Simulation summary

* Fe<sub>7</sub>Pt (space group #229): r2SCAN meta-GGA bulk modulus K 194 GPa
* Hf<sub>2</sub>PSe<sub>2</sub> (space group #166): r2SCAN+rVV10 bulk modulus K 51 GPa
* LiCdBO<sub>3</sub> (lithium cadmium borate) (space group #2): r2SCAN+rVV10 bulk modulus K 92 GPa
* HgCd<sub>4</sub>Te<sub>5</sub> (space group #82): r2SCAN meta-GGA bulk modulus K 40 GPa
* Sc5As4Te (space group Immm): DFT-LDA bulk modulus K 94 GPa
* LaSc<sub>7</sub>Cr<sub>8</sub>Te<sub>8</sub>O<sub>48</sub> (space group #2): r2SCAN+U bulk modulus K 171 GPa
* MoBrCl3 (space group P-1): r2SCAN+U+rVV10 bulk modulus K 17 GPa
* InAlTe<sub>3</sub> (space group #9): r2SCAN+rVV10 bulk modulus K 26 GPa
* monoclinic strontium zinc tungstate: r2SCAN meta-GGA bulk modulus K 151 GPa
* Ca<sub>5</sub>Ni<sub>9</sub>P<sub>7</sub> (space group #174): r2SCAN+rVV10 bulk modulus K 85 GPa
* Zr<sub>3</sub>Tc<sub>2</sub>Tl (space group #164): r2SCAN meta-GGA bulk modulus K 149 GPa
* RbCu<sub>2</sub>Se<sub>2</sub> (space group #139): r2SCAN+rVV10 bulk modulus K 41 GPa